Computed values

compound & system & functional & remark & result \\
\hline
a-SiO$_2$ (4.1 OH/nm²) & reaction Ru(PhEt)(Et-chd) → Ru(PhEt)* + Et-chd (Ru(PhEt)(Et-chd) = (1-ethyl-1,4-cyclohexadiene)(ethylbenzene)ruthenium) at a full inhibitor layer of trimethoxy(propyl)silane (bound by Si(nPr)(OMe)3 + H* → SiC5H13O2* + CH4O; 2.8 per nm²), surface cell area 1.45 nm² & rev-vdW-DF2//r2SCAN+rVV10 & not checked against measurements; crowded by its periodic images; from a constrained structure, not a true saddle; one patch of a glass that a learned potential made; the slab has a lower form & activation barrier from the adsorbed state 6.28 eV \\
F-Si(100) surface (2×1, 1 F on each dimer atom) & etch step (*Si)2(*SiF)SiF + HCl(g) → (*Si)2SiClF + *SiHF (HCl breaking the Si-Si dimer bond), cell area 1.18 nm² & HSE06-D3(BJ)//r2SCAN+rVV10 & r2SCAN+rVV10 missed its lab check on barriers & activation energy from the adsorbed state 1.50 eV; relative TS energy (separated reactants = 0) 1.31 eV; reverse barrier 2.40 eV; overall E$_a$ (max. rise from any state to a later state) 1.50 eV \\